## cubic In2O3, O(i) defect, charge +1, spin 1/2, about C1 symmetry, nucleus: In with 6 O at 2.08 to 2.26 Å, 2.18 Å from the atom with the most spin
DD-PBE0 on HSE06 geometries results
remark: the isotropic part lacks core polarization
isotropic hyperfine coupling constant a_iso for ¹¹⁵In: -36.4 MHz
anisotropic ¹¹⁵In hyperfine interaction constant b (A∥ = a + 2b): -0.99 MHz